Calculated properties

At the DD-r2SCANH level, ordered Mg0.5Zn0.5Se (R3m) shows a calculated lowest direct band-gap energy E_dir of 3.256 eV.
At the DSH level, InAl2B2N5 (Imm2) (+1.5% [001] uniaxial strain) shows a calculated lowest direct band-gap energy E_dir of 4.141 eV.
At the PBEsol level, CaAg2GeS4 (I222) (+1.5% uniaxial strain along [100], other dimensions held) (remark: doubtful: the gap is so narrow that the bands may be crossed or inverted) shows a calculated lowest direct band-gap energy E_dir of 0.333 eV.
At the BLYP level, Li3PTeSe3 (Cm) (+1.5% biaxial strain in (100), no Poisson relaxation) shows a calculated lowest direct band-gap energy E_dir of 1.357 eV.